{"formula": "Bi0.61Pb0.39O1.305 glass", "xc": "r2SCAN with HSE06's shift", "remark": "a learned potential made the glass", "calculated band gap energy by the Tauc method [eV]": 2.81, "n (λ = 633 nm)": 2.415}
{"formula": "As40Se35Te25 glass", "xc": "r2SCAN with HSE06's shift", "remark": "a learned potential made the glass", "n (λ = 1550 nm)": 3.429}
{"formula": "SiAlOxNy glass (Si:Al = 80:20, O:N = 80:20)", "xc": "HSE06", "remark": "a learned potential made the glass", "calculated electronic gap counting tail states [eV]": 5.20}
{"formula": "B–N–H glass (48 at.% B, 6 at.% N and 46 at.% H, mass density 1.757 g cm⁻³)", "xc": "r2SCAN+rVV10", "remark": "a learned potential made the glass", "Young's modulus [GPa]": 121, "⟨CN⟩": 5.83, "average bond length d_avg [Å]": 1.753, "per-atom formation energy [eV/atom]": -0.111, "calculated pressure [GPa]": 11}
{"formula": "As10P15Sb45Te30 glass", "xc": "r2SCAN with HSE06's shift", "remark": "a learned potential made the glass", "n (λ = 1550 nm)": 5.604}
{"formula": "Zn0.77Ge0.13Si0.1O1.23 glass", "xc": "r2SCAN+rVV10", "remark": "a learned potential made the glass", "mass density (ρ) [g cm⁻³]": 5.118, "Young's modulus [GPa]": 88.6, "average coordination number of the cations": 4.25, "average bond length d_avg [Å]": 1.928, "per-atom formation energy [eV/atom]": -1.81}
{"formula": "amorphous Si45Y29Al17B9 oxide", "xc": "r²SCAN", "remark": "a learned potential made the glass", "εs": 8.42}
{"formula": "Ge14S25Se25Te36 glass", "xc": "r2SCAN with HSE06's shift", "remark": "a learned potential made the glass; this method failed a lab check: Tauc gap, between like materials", "calculated band gap energy by the Tauc method [eV]": 1.01}
{"formula": "amorphous Si39Ge21Te40", "xc": "r2SCAN with HSE06's shift", "remark": "a learned potential made the glass", "n (λ = 1550 nm)": 3.986}
{"formula": "Si0.64Y0.28Al0.08O1.82 glass", "xc": "r2SCAN with HSE06's shift", "remark": "a learned potential made the glass", "calculated band gap energy by the Tauc method [eV]": 6.43, "n (λ = 633 nm)": 1.644}
{"formula": "Ge40S45Se5Te10 glass", "xc": "r2SCAN+rVV10", "remark": "a learned potential made the glass", "mass density (ρ) [g cm⁻³]": 3.683, "Young's modulus [GPa]": 23.5, "⟨CN⟩": 2.75, "average bond length d_avg [Å]": 2.349, "per-atom formation energy [eV/atom]": -0.187}
{"formula": "amorphous Si67B33 oxide", "xc": "r2SCAN+rVV10", "remark": "a learned potential made the glass", "mass density (ρ) [g cm⁻³]": 2.129, "Young's modulus [GPa]": 51.2, "average coordination number of the cations": 3.65, "average bond length d_avg [Å]": 1.551, "per-atom formation energy [eV/atom]": -2.84}
{"formula": "Ge8Sb35Se47Te10 glass", "xc": "r2SCAN+rVV10", "remark": "a learned potential made the glass", "mass density (ρ) [g cm⁻³]": 5.221, "Young's modulus [GPa]": 19.8, "⟨CN⟩": 2.61, "average bond length d_avg [Å]": 2.650, "per-atom formation energy [eV/atom]": -0.136}
{"formula": "Al0.5Si0.28P0.12B0.1O1.76 glass", "xc": "r²SCAN", "remark": "a learned potential made the glass", "εs": 4.94}
{"formula": "SiAlOxNy glass (Si:Al = 55:45, O:N = 80:20)", "xc": "r2SCAN with HSE06's shift", "remark": "a learned potential made the glass", "calculated band gap energy by the Tauc method [eV]": 5.73, "n (λ = 633 nm)": 1.666}
{"formula": "amorphous C85Si15 at 3.053 g/cm³", "xc": "r2SCAN+rVV10", "remark": "a learned potential made the glass", "Young's modulus [GPa]": 463, "⟨CN⟩": 3.76, "average bond length d_avg [Å]": 1.658, "per-atom formation energy [eV/atom]": 0.594, "calculated pressure [GPa]": 4.4}